Relaxed structures from a DFT study of In on Hf's site near the interface of amorphous HfO2 on amorphous InGa3Zn2O8

They can include metastable forms and reference structures, such as a clean host or a free molecule. Learned potentials proposed many of the starting structures, and made any amorphous part.

A periodic cell (Ga60Hf79In21O320Zn40, net moment 1 μB), relaxed in HSE06:
520
Lattice="11 11 0 -11 11 0 0 0 25.96" pbc="T T T"
O -4.741 8.409 0.016
O 6.224 8.444 0.027
Ga 0.855 4.868 0.173
Ga 0.849 15.85 0.15
O 0.634 1.353 0.4
O 0.628 12.349 0.399
Ga -9.213 9.365 0.558
Ga 1.79 9.384 0.565
O 4.482 5.763 0.747
O -6.721 10.993 0.661
O 4.287 10.996 0.672
O 4.505 16.753 0.733
O -0.74 5.864 0.942
O 0.47 8.117 0.852
O -7.577 8.463 0.904
O 3.414 8.47 0.925
O -0.737 16.847 0.925
O 0.454 19.113 0.855
Zn -6.243 12.897 0.98
Zn 4.765 12.895 0.994
In -1.245 2.44 1.111
In -1.251 13.444 1.092
O -3.295 9.982 1.293
O 7.722 9.964 1.297
O 1.813 16.514 1.64
O 1.807 5.523 1.665
O -3.826 5.856 1.706
Zn 7.297 11.846 1.696
Zn -3.714 11.867 1.683
O -3.832 16.852 1.694
Zn -3.938 7.974 1.779
Zn 7.064 7.969 1.765
In -1.228 9.812 1.831
In 9.787 9.797 1.82
O -9.954 10.379 1.955
O 1.032 10.384 1.961
Ga -6.517 9.775 2.088
Ga 4.492 9.773 2.093
Ga -9.597 12.291 2.147
Ga 1.398 12.298 2.146
O -4.791 13.625 2.133
O 6.217 13.62 2.145
Zn -5.317 15.588 2.063
Zn 5.695 15.578 2.072
O -7.85 13.03 2.189
O 3.148 13.031 2.189
Ga 0.502 17.771 2.249
Ga 0.493 6.785 2.262
O -2.004 18.774 2.349
O 0.59 3.025 2.41
O -2.004 7.793 2.353
O 0.587 14.031 2.397
In 3.457 17.76 2.44
Ga -2.115 5.618 2.531
In 3.448 6.77 2.46
O -1.657 11.865 2.47
O 9.349 11.853 2.477
O -2.095 14.737 2.538
Ga -2.116 16.627 2.518
O -2.096 3.731 2.554
Zn 2.601 3.848 2.699
Zn 2.603 14.85 2.691
O -5.798 8.075 2.858
O 5.207 8.075 2.868
O 5.773 11.047 2.981
O -5.236 11.051 2.97
O 1.718 18.843 3.131
O 1.702 7.853 3.154
O 4.212 4.904 3.371
O 4.216 15.907 3.365
O -0.418 5.797 3.546
O -7.663 10.164 3.481
O 3.337 10.168 3.48
O -0.415 16.799 3.536
Zn -3.458 13.897 3.593
Zn 7.547 13.879 3.614
Ga -9.493 9.645 3.729
Ga 1.503 9.661 3.732
Zn -6.953 12.009 3.702
Zn 4.045 12.011 3.703
Ga 0.143 4.071 3.893
Ga 0.147 15.074 3.883
O -0.719 9.64 3.981
O -0.709 20.627 3.971
O -9.836 11.744 4.091
O 1.164 11.753 4.091
O -2.821 6.044 4.3
O -2.824 17.047 4.288
Ga -4.265 10.633 4.446
In -1.968 7.955 4.495
Ga 6.736 10.636 4.465
In -0.921 11.788 4.503
In 10.078 11.776 4.502
In -1.964 18.952 4.488
O 1.877 4.281 4.573
O 1.881 15.282 4.562
Ga -5.576 7.861 4.707
Ga 5.438 7.863 4.715
O -3.925 8.869 4.675
O 7.083 8.873 4.69
O 3.47 6.894 4.875
O -2.981 11.93 4.942
O 8.017 11.938 4.949
O 3.465 17.889 4.881
O -0.769 2.949 5.03
O -0.757 13.959 5.031
O -4.395 14.563 5.084
O 6.608 14.553 5.104
Ga 3.448 5.048 5.158
Ga 3.451 16.045 5.158
O -7.32 12.955 5.28
O 3.682 12.953 5.283
Ga -3.787 16.191 5.544
Ga -3.788 5.184 5.555
O 1.604 9.303 5.589
O 1.6 20.28 5.584
O -5.113 6.424 5.714
O 5.892 6.429 5.729
O -5.148 11.21 5.957
O 5.857 11.21 5.978
In -9.098 12.238 6.017
In 1.908 12.231 6.025
Ga 2.749 8.02 6.111
Ga 2.751 19.009 6.127
Zn -5.932 13.902 6.156
Zn 5.063 13.896 6.175
O -6.438 8.673 6.338
O -1.282 7.89 6.45
O 4.563 8.669 6.35
O -1.282 18.888 6.447
O -0.21 0.308 6.565
O -0.199 11.317 6.567
Zn -0.001 9.313 6.684
Ga -3.575 12.058 6.747
Zn 0.003 20.307 6.684
Ga -0.569 3.379 6.796
O 4.075 4.528 6.834
Ga 7.427 12.079 6.761
Ga -0.536 14.385 6.796
O 4.063 15.519 6.839
Ga -6.27 10.358 7.101
Ga 4.737 10.354 7.12
O 1.041 2.627 7.305
O -0.481 5.128 7.268
O -3.071 5.177 7.28
O 1.064 13.629 7.321
O -0.444 16.131 7.284
O -3.038 16.173 7.252
Zn -5.348 7.216 7.414
Zn 5.629 7.209 7.431
O -7.981 10.988 7.383
O 3.03 10.994 7.395
O -4.68 13.298 7.55
O -1.927 2.313 7.574
Ga -1.89 6.602 7.615
O -1.896 13.317 7.564
O 6.304 13.293 7.581
Ga -1.856 17.586 7.605
O 2.052 7.39 7.686
O 2.056 18.407 7.714
O -2.701 10.748 7.784
O 8.286 10.739 7.783
Zn 0.915 5.869 8.237
O -3.603 7.636 8.225
O 7.392 7.61 8.236
Ga -1.1 11.643 8.195
Ga 9.885 11.633 8.19
Zn 0.947 16.87 8.271
O -5.227 10.382 8.595
O 5.772 10.357 8.622
In -3.296 14.582 8.627
In -3.329 3.589 8.675
O 0.418 9.772 8.659
O 0.413 20.773 8.662
Ga 4.207 4.639 8.767
Ga -3.553 9.401 8.85
Ga 7.442 9.382 8.85
Ga 4.208 15.649 8.776
O -6.45 6.646 8.896
O 4.547 6.628 8.945
Ga -8.802 10.313 8.892
Ga 2.197 10.323 8.9
Zn 1.774 2.63 9.006
Zn 1.778 13.634 9.034
O -7.232 13.846 9.139
O -0.802 6.873 9.2
Zn -5.528 12.518 9.167
Zn 5.456 12.51 9.203
O 3.778 13.852 9.172
O -0.785 17.878 9.202
Ga 2.829 7.367 9.424
O -4.967 15.603 9.534
Ga 2.858 18.373 9.453
O 2.35 5.432 9.563
O 3.449 9.148 9.567
O -7.543 9.163 9.585
O 6.008 15.623 9.567
O 2.384 16.438 9.601
Ga -0.272 8.669 10.011
O -9.058 11.752 9.965
O 1.947 11.758 9.975
O -1.097 11.978 10.026
O 9.881 11.965 10.021
Ga -0.272 19.664 10.012
O -2.045 9.3 10.113
O 8.945 9.298 10.112
O -3.816 13.043 10.059
O 7.158 13.044 10.096
In -4.677 6.631 10.194
In 6.379 6.592 10.17
O -2.143 4.144 10.44
O -2.124 15.156 10.399
O -4.564 8.831 10.479
O 6.42 8.773 10.489
O 1.341 7.798 10.596
O 1.346 18.801 10.606
O 1.074 3.122 10.724
Ga -1.451 5.851 10.667
Ga 4.862 9.832 10.67
Ga -6.13 9.872 10.67
Ga -1.414 16.847 10.669
O -6.16 11.692 10.768
O 4.815 11.651 10.794
O 1.136 14.124 10.777
Ga 8.29 11.922 11.008
Ga -2.686 11.955 11.013
Zn -10.542 11.419 11.113
Zn 0.476 11.432 11.139
O -2.853 6.846 11.162
In -7.702 12.943 11.194
In 3.309 12.968 11.22
O -2.818 17.839 11.165
Ga 1.797 4.772 11.346
Ga 1.853 15.783 11.41
Zn -3.746 14.517 11.458
O 3.498 3.982 11.623
Zn 7.239 14.469 11.562
O -0.027 5.318 11.681
Ga -3.032 8.811 11.671
Ga 7.965 8.789 11.668
O 3.533 14.988 11.724
O -0.016 16.293 11.704
O 0.099 9.577 11.847
O 0.085 20.572 11.845
O -5.903 6.655 11.875
In -0.729 3.125 12.032
O 5.321 6.507 11.998
In -0.706 14.145 12.084
O -3.254 10.697 12.21
O 7.667 10.669 12.191
O 4.488 9.226 12.362
O -6.458 9.364 12.384
Ga 1.156 8.01 12.487
O 8.363 13.084 12.494
O -2.684 13.16 12.483
Ga 4.727 16.042 12.54
Ga 1.146 19.007 12.496
Ga 4.515 5.021 12.622
O -0.014 1.267 12.797
O 2.169 6.287 12.792
O -0.035 12.275 12.819
O -4.773 15.27 12.841
O 2.12 17.289 12.829
O -8.186 11.931 12.926
O 2.807 11.888 12.915
O 6.222 15.092 12.98
Zn -5.283 8.047 13.185
O 1.277 3.691 13.314
Zn 5.757 8.046 13.252
O -0.381 7.378 13.394
O -3.375 8.237 13.355
O 7.65 8.241 13.363
O 1.255 14.668 13.375
O -0.381 18.38 13.418
Zn -0.628 10.391 13.462
Zn -0.592 21.398 13.468
Zn -7.528 10.205 13.629
Zn 3.465 10.165 13.608
O -1.285 4.187 13.803
O -1.309 15.215 13.838
Hf 0.268 5.496 13.86
Hf 0.27 16.494 13.899
O 2.123 19.607 14.048
Hf 1.544 1.91 14.101
O 2.112 8.585 14.057
Hf -3.573 11.836 14.097
Hf 7.419 11.786 14.086
Hf 1.573 12.874 14.127
O 4.235 5.213 14.407
O 4.319 16.24 14.387
Zn -2.072 7.429 14.526
Zn -2.047 18.451 14.548
O -5.279 13.05 14.624
O -2.065 10.698 14.734
O 8.947 10.684 14.713
O 5.736 12.999 14.721
Hf 3.198 17.922 14.717
Hf 3.191 6.925 14.751
O -6.064 7.949 14.96
O 4.945 7.917 15
O 0.555 10.796 15.03
O -10.439 10.814 15.06
Hf 5.747 14.993 15.052
In -5.255 15.036 15.164
O -4.87 10.649 15.261
O 6.142 10.591 15.266
O 8.463 13.121 15.332
O 1.653 5.68 15.364
O -2.518 13.146 15.351
O 1.682 16.678 15.383
O -7.67 10.573 15.526
O 3.306 10.555 15.505
O -8.009 13.411 15.499
O 3.053 13.41 15.49
O -3.66 5.034 15.583
O -0.924 5.932 15.597
O -0.9 16.952 15.638
O 0.36 2.224 15.738
O -3.638 16.164 15.718
Hf -1.854 4.066 15.807
O 0.444 13.163 15.791
Hf -1.912 15.129 15.843
O -3.042 7.895 16.146
Hf 9.94 11.847 16.105
Hf -1.047 11.857 16.112
Hf 4.615 11.949 16.123
Hf -6.397 12.019 16.066
O -2.996 18.957 16.149
Hf -9.409 9.455 16.159
Hf 1.57 9.461 16.163
Hf -4.828 8.869 16.426
Hf 6.191 8.848 16.458
O 2.718 7.682 16.619
O 2.735 18.689 16.598
O 0.001 8.095 16.699
O 0.024 19.112 16.728
O 5.423 14.954 17.037
Hf 1.815 2.988 17.147
O -0.046 4.124 17.065
Hf 0.672 6.19 17.076
Hf 1.85 13.988 17.149
O -0.036 15.106 17.066
Hf 0.688 17.191 17.098
O -5.58 15.036 17.204
O -5.502 7.179 17.536
O -0.848 10.371 17.479
O 10.104 10.387 17.503
O 5.522 7.195 17.609
O -5.093 12.207 17.596
O 5.971 12.206 17.612
O -2.548 4.282 17.715
Hf -1.86 8.498 17.728
Hf -4.145 5.617 17.802
O -2.54 15.241 17.789
Hf -1.851 19.489 17.764
O -1.482 1.845 17.874
O -3.493 9.718 17.873
O 4.935 9.726 17.899
O 7.49 9.674 17.939
O -8.835 10.102 17.887
O 2.157 10.104 17.891
O -1.456 12.804 17.897
O -7.524 12.891 17.889
O 3.525 12.869 17.878
Hf -4.156 16.573 17.878
O 2.167 4.829 18.004
O -6.032 9.678 17.951
O 2.188 15.829 18.015
Hf -7.3 8.065 18.441
O 1.026 1.77 18.545
Hf 3.71 8.07 18.451
O 1.093 12.795 18.569
O -2.75 6.855 18.675
O -2.729 17.833 18.699
Hf -5.747 13.818 18.831
Hf 5.293 13.835 18.801
Hf -0.944 3.658 18.908
O -0.239 5.772 18.917
Hf -0.91 14.622 18.922
O -0.224 16.747 18.934
O 1.683 7.515 19.002
O 1.673 18.505 18.992
Hf -4.606 10.931 19.203
Hf 6.422 10.944 19.221
Hf 10.084 11.438 19.244
Hf -0.929 11.379 19.256
Hf -8.339 11.505 19.312
Hf 2.694 11.502 19.308
O 6.097 15.758 19.424
O -0.855 8.454 19.534
O -4.815 15.677 19.576
O -0.848 19.421 19.564
O 3.855 6.411 19.664
O 3.85 17.436 19.666
O -4.1 13.053 19.797
O 6.927 13.099 19.806
Hf 1.789 5.622 19.918
Hf 1.79 16.613 19.928
O -6.397 11.927 19.986
O 4.646 11.936 19.982
O -7.744 9.408 20.091
O 3.287 9.41 20.09
O -2.648 10.786 20.102
O 8.378 10.816 20.119
O -10.223 10.775 20.161
O 0.796 10.785 20.176
O 0.732 3.903 20.323
O -2.135 4.54 20.274
O 0.768 14.883 20.34
O -2.074 15.503 20.342
Hf -1.537 6.519 20.442
O -1.074 13.037 20.437
O 4.207 14.44 20.435
O -1.13 2.093 20.454
Hf 0.979 8.772 20.507
O -6.834 14.45 20.455
Hf -1.528 17.504 20.465
Hf 0.977 19.768 20.514
O -4.87 9.759 20.926
O 6.149 9.755 20.918
O -8.661 12.606 21.131
O 2.402 12.574 21.134
Hf 4.724 5.328 21.225
Hf -3.493 14.332 21.232
Hf 4.744 16.325 21.181
O 0.408 6.806 21.269
O -2.947 7.699 21.319
Hf 7.606 14.277 21.285
O 0.419 17.785 21.28
O -2.934 18.697 21.34
Hf 0.548 2.306 21.545
Hf 0.597 13.25 21.51
O 2.649 5.615 21.752
Hf -2.916 9.641 21.8
Hf 8.108 9.643 21.802
O 2.672 16.604 21.752
Hf -6.634 9.055 21.864
Hf 4.386 9.066 21.873
O -0.749 9.484 21.924
O -0.721 20.477 21.94
O -4.364 4.92 21.985
O -5.712 7.19 22.007
O 5.275 7.201 22.016
Hf -6.821 13.014 22.011
Hf 4.232 13.011 22.001
O 2.281 8.458 22.144
O -4.393 15.944 22.07
O 2.284 19.443 22.151
O -1.869 5.739 22.485
O -6.786 10.969 22.529
O 4.271 10.977 22.541
O -4.817 13.175 22.498
O 6.241 13.159 22.515
O -1.875 16.771 22.552
O -2.29 2.824 22.924
Hf -3.773 6.695 22.944
O -2.35 13.821 22.861
O -6.798 14.981 22.918
O 4.244 14.97 22.901
Hf -3.779 17.722 22.977
O 0.479 3.488 23.139
Hf 1.625 6.791 23.074
O 0.491 14.434 23.113
Hf 1.63 17.773 23.076
O 0.42 0.953 23.246
O 0.433 11.922 23.233
O 7.112 8.771 23.45
O -3.843 8.73 23.472
O -2.349 10.763 23.484
O 8.673 10.754 23.49
Hf -0.363 10.156 23.728
Hf -0.33 21.157 23.744
Hf -1.318 15.307 23.787
Hf -1.337 4.382 23.855
O 0.331 8.227 23.976
O -6.739 8.93 24.016
O 4.241 8.934 24.022
O -7.845 12.715 24.03
O 3.176 12.715 24.021
O 0.348 19.213 23.981
O 3.079 6.372 24.416
Hf -3.912 13.243 24.382
Hf 7.105 13.229 24.417
O 3.091 17.359 24.416
O 0.298 5.81 24.509
O -5.223 5.98 24.464
O 5.763 5.995 24.491
O 0.288 16.788 24.488
Hf -7.084 10.865 24.561
Hf 3.938 10.871 24.571
Hf 1.263 2.191 24.681
O -2.554 6.664 24.739
O -4.928 11.338 24.692
O 6.093 11.335 24.722
Hf 1.278 13.157 24.672
Hf 4.128 4.508 24.794
Hf 4.132 15.489 24.777
O -2.623 17.804 24.795
O -2.986 3.983 25.009
O -9.085 10.307 24.967
O 1.934 10.335 24.983
O -2.967 14.995 24.971
Hf 7.498 9.943 25.13
Hf -3.52 9.957 25.13
Hf -0.821 7.376 25.393
Hf -6.383 7.464 25.355
Hf 4.6 7.477 25.371
O -5.582 14.036 25.405
O 5.418 14.024 25.413
Hf -0.821 18.361 25.38
O -0.338 3.512 25.536
O 2.32 3.834 25.48
O -1.416 9.43 25.49
O -0.338 14.489 25.503
O 2.318 14.821 25.456
O -1.388 20.441 25.493
Zn -3.793 5.524 25.798
Zn -3.769 16.522 25.785
O -2.797 12.365 25.88
O 8.224 12.356 25.904
